Q: What does PBEsol on rescaled r2SCAN geometries give for a self-supporting film (orientation (110), thickness 2.29 nm) of Os1 Si1 (space group Pm-3m) (number of atomic layers N = 11) (remark: not checked against measurements)?
A: The energy ΔE above the bulk crystalline phase (T = 0 K) is 0.143 eV per atom and the excess energy per unit nominal surface area at 0 K is 2.06 J m-2.